DFT results

The band of the bend of OH bonded to two Al (the 2nd highest in wavenumber of 3 such; one mode per cell) at the reacting site before the step O-H* + MoF6 → O-MoF5* + HF on hydroxylated α-Al$_{2}$O$_{3}$(0001) surface with 15.3 bridging OH groups per nm² (in-plane cell area of 1.4 nm²) was studied in GGA-PBEsol (remark: such values missed their lab check in r2SCAN+rVV10; less sure, as it couples to atoms that were held), where its harmonic vibrational frequency equals 783 1/cm.